{"formula": "AsP3Sn2Zn2(31-1) surface", "sg": "C2", "xc": "r2SCAN", "remark": "may be polar", "surface energy [J/m²]": 0.9}